{"formula": "hexagonal wurtzite GaN with a cation-site Be fraction of 4.17% and an anion-site O fraction of 4.17%", "case": "single-domain, fully relaxed Ga46Be2N46O2 supercell, one special quasi-random structure", "xc": "r²SCAN", "remark": "not checked against measurements", "e33 [C/m2]": 0.79, "e31 [C/m2]": -0.28, "e15 [C/m2]": -0.19, "clamped-film piezoelectric coefficient e31,f [C/m2]": -0.46}